First-principles data

NaLiSiB3 [P-3m1] | r2SCAN | magnetic moment: 0.0 μB/atom